Within LAK with a full core hole on r2SCAN geometries, an O atom (neighbours Zn at 1.94 Å (which has 4 O), In at 2.07 Å (6 O), In at 2.18 Å (6 O), In at 2.34 Å (6 O); 3.59 Å from the defect) at an O vacancy (charge +2; the missing O was bonded to 2 Ga and 1 Zn; nearest metals Zn at 1.9 Å, Ga at 2.1 Å, Ga at 2.7 Å, In at 3.6 Å and Ga at 3.8 Å) in amorphous InGaZnO4 (remark: such values missed their lab check; a learned potential made the glass; includes a lasting rearrangement of the glass) is found to have a ΔE_onset (O K-edge XAS, relative to the same atom without the defect) of -0.30 eV and a centre-of-gravity shift of the O K-edge absorption spectrum with respect to the same atom in the defect-free cell of 0.55 eV.

Within r2SCAN with a full core hole, an O atom (neighbours Ga at 1.92 Å (which has 4 O), Zn at 1.99 Å (4 O), Zn at 2.01 Å (4 O), Zn at 2.07 Å (4 O); 2.55 Å from the defect) at an O vacancy (charge +2; the missing O was bonded to 4 Zn; nearest metals Zn at 2.2 Å, Zn at 2.3 Å, Zn at 2.5 Å, Zn at 2.6 Å and Zn at 2.7 Å) in a-InGaZnO (In:Ga:Zn = 1:3:6) (remark: such values missed their lab check; a learned potential made the glass) is found to have a ΔE_onset (O K-edge XAS, relative to the same atom without the defect) of -0.37 eV and a centre-of-gravity shift of the O K-edge absorption spectrum with respect to the same atom in the defect-free cell of 0.07 eV.

An O atom (neighbours Ga at 1.86 Å (which has 4 O), Ga at 1.97 Å (5 O), In at 2.11 Å (6 O); 2.4 Å from the defect) at an O vacancy (charge 0; the missing O was bonded to 2 Ga and 1 Zn; nearest metals Zn at 1.5 Å, Ga at 1.6 Å, Ga at 2.3 Å, Ga at 2.5 Å and Ga at 3.4 Å) in a-InGaZnO (In:Ga:Zn = 2:1:1) was studied in r2SCAN with a full core hole (remark: such values missed their lab check; a learned potential made the glass), where its ΔE_onset (O K-edge XAS, relative to the same atom without the defect) equals -0.51 eV and its centre-of-gravity shift of the O K-edge absorption spectrum with respect to the same atom in the defect-free cell equals -0.25 eV.

An O atom (neighbours Ga at 1.88 Å (which has 4 O), Ga at 1.90 Å (4 O), Ga at 1.99 Å (5 O); 3.3 Å from the defect) at an O vacancy (charge +2; the missing O was bonded to 1 In, 1 Ga and 1 Zn; nearest metals Zn at 2.4 Å, In at 2.5 Å, Ga at 2.8 Å, Zn at 3.1 Å and Zn at 3.3 Å) in a-InGaZnO (In:Ga:Zn = 1:3:2) was studied in LAK with a full core hole on r2SCAN geometries (remark: such values missed their lab check; a learned potential made the glass), where its ΔE_onset (O K-edge XAS, relative to the same atom without the defect) equals 0.63 eV and its centre-of-gravity shift of the O K-edge absorption spectrum with respect to the same atom in the defect-free cell equals 0.43 eV.